Formula  Method  Remark  Result
cubic CdO(100) grown on tetragonal SnO(001)  r2SCAN+rVV10 with HSE06 band edges  -  valence-band edge of CdO above that of SnO -0.93 eV; conduction-band edge of CdO above that of SnO -0.29 eV
orthorhombic Li3PO4(100) grown on trigonal BaMg2Bi2(10-11)  r2SCAN+rVV10 with HSE06 band edges  -  valence-band edge of Li3PO4 above that of BaMg2Bi2 -5.06 eV; conduction-band edge of Li3PO4 above that of BaMg2Bi2 2.34 eV
cubic InP(100) grown on cubic CuI(100), coincidence cell 2  r2SCAN+rVV10 with dielectric-dependent hybrid r2SCAN band edges  not checked against measurements  valence-band edge of InP above that of CuI -0.60 eV; conduction-band edge of InP above that of CuI -2.00 eV
cubic MgO(100) grown on tetragonal AlInP2(100) [zincblende (110)]  r2SCAN+rVV10 with HSE06 band edges  -  valence-band edge of MgO above that of AlInP2 -2.84 eV; conduction-band edge of MgO above that of AlInP2 1.67 eV